Computed values

| formula | space group | theory | result | experiment |
|---|---|---|---|---|
| Mn2Ti3N5 | P4/mmm | DFT-r2SCAN | magnetization M 0.17 μ_B/atom | - |
| BiCuS2 | Pnma | r²SCANh | theoretical direct band gap 1.50 eV; calculated density 6.36 g/cm3; energy above the convex hull of competing phases -9 meV atom⁻¹ | band gap 1.65 eV (approximate value), density 6.429 g/cm³ (emplectite, calculated from X-ray cell) |
| Y4MnN5 | C2/m | r²SCAN+U | largest local moment 3.24 μ_B; volume magnetization μ0M 0.00 T; FM stabilisation energy against the most favourable competing order -159 meV per magnetic atom | - |
| AlMo4N5 | Pm | DFT-r2SCAN | ΔEf -0.69 eV/atom | - |